DFT results

compound & space group & case & theory & remark & result \\
\hline
elementary step C$_{2}$H$_{6}$_ad → 2 CH$_{3}$_ad on Si-terminated CoSi$_{2}$(111) & - & - & RPBE//rev-vdW-DF2 & not checked against measurements & reaction energy (each species adsorbed separately) 0.02 eV \\
hexafluoroacetylacetone (enol) adsorbed on hydroxylated monoclinic ZrO2(-111), with 4.5 bridging OH per nm² & - & adsorbed without dissociation, 0.75/nm² & r2SCAN+rVV10 & not checked against measurements; at best metastable, as a reacted form is lower in r2SCAN+rVV10; a bond of the surface opens & adsorption energy (negative if bound) -1.64 eV \\
an isolated pair of neutral F and I atoms & - & lowest electronic state found, relative to the separate atoms & scalar-relativistic LDA & not checked against measurements & interaction energy (0.5 Å apart) 927.8 eV; interaction energy (0.6 Å apart) 526.6 eV; interaction energy (0.7 Å apart) 319.2 eV; interaction energy (0.8 Å apart) 199.1 eV; interaction energy (0.9 Å apart) 122.0 eV; interaction energy (1 Å apart) 72.19 eV \\
alpha-quartz SiO$_{2}$ & P3$_{2}$21 & (F$_\text{O}$ + F$_\text{O}$) complex, +1 charge state, S = 1/2, symmetry close to C1 & HSE06 hybrid DFT & this charge is never the stable one & net spin on all the F atoms 0.11 electrons; net spin on all the O atoms 0.26 electrons; net spin on all the Si atoms 0.63 electrons \\
N-doped 4H-SiC (P6₃mc, 3.0×10²¹ cm⁻³, 6.25% of Si sites substituted) & - & periodic array of neutral dopants, site beside 4 C (quasi-cubic), at the undoped r2SCAN lattice, site symmetry m & r2SCAN meta-GGA & not checked against measurements; another form is close in energy, and other methods may prefer it & mean linear lattice strain if the cell were freed -0.520 %; lattice strain along c if the cell were freed -1.001 %; lattice strain perpendicular to c if the cell were freed -0.279 %; linear lattice strain per dopant density -1.72 Å³; calculated change in the band gap from the dopants' lattice strain alone 0.036 eV \\
GaInZnO$_{4}$ & R3m & Ti$_\text{Zn}$ center, modeled as ordered, 1 x 10^20 defects per cm^3 of charge +2, ignoring phonon scattering by free carriers, mean over all directions & HSE06 (partly with r2SCAN force constants) + T-matrix and Boltzmann transport & the same calculation in r2SCAN missed its lab check on dopants that give free carriers; the defect's scattering is probably a little low; the real, disordered material conducts heat much less well & lattice thermal conductivity at 300 K (with only the defect's force-constant change) 21.7 W/(m K) \\
reaction of H$_{3}$PO$_{4}$ with Ga(OH)$_{2}$(H$_{2}$O)–AsH$_{2}$ (model compound for GaAs) that cleaves the Ga–As linkage in aqueous solution & - & 3 additional explicit water molecules, 1 M etchant, pathway in which the metal first binds the incoming group & ωB97M-V/SMD//B3LYP-D4 & this method missed its lab check; includes the metal's uptake of water; the metal may hold too few waters & electronic energy of the reactant complex relative to the separated reactants -95.9 kJ/mol; electronic energy of the first transition state relative to the separated reactants (Ga-O forms) -68.2 kJ/mol; electronic energy of the first intermediate relative to the separated reactants (with the bond whole and a new group other than water on the metal) -115.4 kJ/mol; electronic energy of the second transition state relative to the separated reactants (2 H transfers) -29.1 kJ/mol; electronic energy of the second intermediate relative to the separated reactants (with the bond whole and a new group other than water on the metal) -69.7 kJ/mol; electronic energy of the third transition state relative to the separated reactants (Ga-As breaks) -73.5 kJ/mol \\
Ge–H bond-breaking reaction of Ge(SiH$_{3}$)F$_{2}$–H, a cluster model for SiGe, with OH⁻(aq) & - & 3 additional explicit water molecules, 1 M etchant, associative mechanism & DLPNO-CCSD(T)/CBS//B3LYP-D4 plus ωB97M-V/SMD solvation & this method missed its lab check; the change with temperature is unreliable; rough, as its top isn't a saddle; ωB97M-V's barriers for Ge and SiGe are far above those from measured etch rates & log10 of the Eyring rate per bond in s⁻¹ (80 °C, 1 mol/L of etchant) -7.0 \\
Ca3Rh8B6 & Fmmm & r2SCAN structure, axes a < b < c & r2SCAN meta-GGA & - & product ρλ of resistivity and mean free path (constant mean free path, along a) 19.8 ×10⁻¹⁶ Ω m²; product ρλ of resistivity and mean free path (constant mean free path, along b) 24.5 ×10⁻¹⁶ Ω m²; product ρλ of resistivity and mean free path (constant mean free path, along c) 20.1 ×10⁻¹⁶ Ω m²; product ρλ of resistivity and mean free path (constant mean free path, from the conductivity's mean over directions) 21.3 ×10⁻¹⁶ Ω m² \\
the reaction Hf(N(CH3)2)(NH3)* → Hf(HN(CH3)2)(NH2)* on Hf/N-terminated HfN(100) & - & - & r2SCAN+rVV10//rev-vdW-DF2 & the same calculation in rev-vdW-DF2 missed its lab check; the program warned about an electronic state; further bonds break past the saddle & activation barrier from the adsorbed reactant 0.96 eV \\
F-terminated bixbyite Y$_{2}$O$_{3}$(111) (3.1 F nm⁻²) & - & reaction Y* + F* + Hhfac(g) → Y(hfac)* + HF(g) at a top Y atom (originally bonded to 3 O and 3 F), 1.94 nm² surface cell & RPBE//r2SCAN+rVV10 & not checked against measurements; a state may be metastable & reaction energy of the ligand's uptake 1.34 eV \\
Co(0001) (clean surface) & - & ordered monolayer of the amine C8H19N (R-NH2 → RNH2*, R = octyl), packing density 3.81 molecules/nm², 1 per supercell & optB88-vdW on rev-vdW-DF2 geometries & not checked against measurements; uncertain by about 0.2 μB & change in the ferromagnetic slab's spin moment on coating -0.3 μB per molecule \\
the reaction H2O* + I* → HI* + OH* on W(110) & - & - & r2SCAN+rVV10//rev-vdW-DF2 & not checked against measurements & reaction energy (each species adsorbed separately) 1.13 eV \\
polar orthorhombic Hf$_{0.5}$Zr$_{0.5}$O$_{2}$ (space group 29) with a cation-site Ce fraction of 25% & - & fully relaxed, single Hf$_{12}$Zr$_{12}$Ce$_{8}$O$_{64}$ SQS & r2SCAN meta-GGA & not checked against measurements & mean optical permittivity 5.40 \\
PtSi & Pnma & B$_\text{Si}$ center & DFT (PBEsol) & the crystal distorts easily, so it may depend on the cell & relaxation volume (192-site supercell) -5.8 Å³; distance from the defect atom to the nearest Pt atom 2.17 Å; displacement of the B defect atom from the center of its site 0.13 Å; Bader charge of the B defect atom 0.38 e \\
gas-phase dissociative ionization e⁻ + Ni(CO)(CNMe) → Ni(CO) + CNMe⁺ + 2 e⁻ & - & CNMe: methyl isocyanide & PBE0-D3(BJ)//ωB97X-D3(BJ) & not checked against measurements & thermochemical threshold energy at 0 K 13.30 eV \\
β-Si$_{3}$N$_{4}$ & - & Sc$_\text{Si}$ center, M$_{tot}$ = 1 μ_B at q = 0, M$_{tot}$ = 0 μ_B at q = -1 & HISS & - & mass-weighted displacement ΔQ between the charge states (0/-1) 1.19 amu^½ Å; largest displacement of an atom between the charge states (0/-1) 0.11 Å \\
isolated Ir adatom on Mo(110) with a 0.5 ML (2×1) overlayer of O occupying threefold hollow sites & - & surface reaction allowed & r2SCAN+rVV10 & this method missed its lab check; it reacts with the surface, and a lower structure may well be missing & binding energy against the free atom (positive if bound) 5.81 eV \\
(Ca, Zr)-codoped w-GaN with Ca on 12.5% and Zr on 12.5% of cation sites & - & fully relaxed, single Ga$_{36}$Ca$_{6}$Zr$_{6}$N$_{48}$ SQS & HSE06 hybrid DFT & this method missed its lab check & calculated band gap (counting any defect levels) 2.41 eV \\
gas-phase reaction MgCp(OtBu) → MgCp + OtBu & - & - & CCSD(T)//PBE0-D3(BJ) & not checked against measurements & bond dissociation enthalpy at 298 K 412.9 kJ/mol \\
bare α-Al2O3(0001) & - & ordered monolayer of the sulfonic acid C10H5F17O3S (R-SO3H → RSO3* + H*, R = 1H,1H,2H,2H-perfluorodecyl, H* on a surface anion), 2.04 molecules per nm², 2 per cell & rev-vdW-DF2 & a surface atom has sunk, which raises the work function, and another form may be as low & number of gauche bonds in the tails 1 per cell; mean number of bonds to the surface 2 per molecule; mean bond length from the molecule's O to the surface's Al 1.86 Å; bond length from the molecule's F to the surface's Al 1.93 Å \\
amorphous WO3 with 4.1 OH per nm² (a model of tungsten's native oxide) & - & reaction [C4H12NSi]H* + Ru(EtCp)2 → [C4H12NSi]Ru(EtCp)* + EtCpH (Ru(EtCp)2 = bis(ethylcyclopentadienyl)ruthenium) at a full inhibitor layer of bis(dimethylamino)dimethylsilane (bound by SiMe2(NMe2)2 + 2 H* → SiC4H13N* + C2H7N; 2.0 per nm²), 1.46 nm² cell, gas at 10 Pa & transition-state theory on ωB97M-V//r2SCAN+rVV10 & not checked against measurements; a structure isn't fully relaxed; from a constrained structure, not a true saddle; one patch of a glass that a learned potential made; with estimated vibrations & Arrhenius activation energy of the reaction from the adsorbed state (250 °C) 5.25 eV; log10 of the rate constant of the reaction from the adsorbed state in s⁻¹ (250 °C) -37.4; log10 of the reaction probability per collision (250 °C) -47.4 \\
adsorbate-free Ir (111) facet & - & surface Ir atom (bonded to 9 Ir, and to N of the adsorbate; 0.1 Å above the adsorbate-free surface's top heavy atom; one of 2 alike) beside intact adsorbed N2H4, surface coverage 0.98 nm⁻² & r2SCAN+rVV10 & - & shortest bond length Ir-Ir 2.69 Å; longest bond length Ir-Ir 2.76 Å; bond length Ir-N (to the adsorbate) 2.14 Å \\
rock-salt YS & - & - & HSE06 hybrid DFT & not checked against measurements & Fermi surface area summed over both spins 30.4 Å⁻²; mean Fermi velocity 10.7 ×10⁵ m/s; density of states at the Fermi level 0.416 states/(eV atom) \\